DFT results

a 5-layer stack of BN in Ab Bc Ca Bc Ca stacking, sites lettered from the bottom, anions in capitals | r2SCAN+rVV10 (remark: not checked against measurements) | mean electrostatic potential at layer 2's atoms minus layer 1's (from the bottom) 143.2 mV | electron transfer upward from layer 1 to layer 2 -3.27 ×10¹² cm⁻² | mean electrostatic potential at layer 3's atoms minus layer 2's (from the bottom) 121.8 mV | electron transfer upward from layer 2 to layer 3 -3.23 ×10¹² cm⁻² | mean electrostatic potential at layer 4's atoms minus layer 3's (from the bottom) -118.3 mV | electron transfer upward from layer 3 to layer 4 3.28 ×10¹² cm⁻²
3-layer MoS$_2$ slab in the AbA-CaC-AcA stacking configuration, stacking sequence read from the bottom up, capital letters denote anions | LDA (remark: not checked against measurements) | mean electrostatic potential at layer 2's atoms minus layer 1's (from the bottom) 93.6 mV | mean electrostatic potential at layer 3's atoms minus layer 2's (from the bottom) -13.5 mV